Simulation summary

Cl + AlH(CH3)2 → HCl + AlH(CH2)(CH3) (abstraction, gas phase) was studied in ωB97X-D3(BJ), where its internuclear separation of the reacting C–H bond in the first reactant equals 1.11 Å, its Mayer bond index for the C-H bond that reacts in the first reactant equals 0.93, its Al Hirshfeld charge (first reactant) equals 0.55 e and its C Hirshfeld charge (reaction site, first reactant) equals -0.32 e.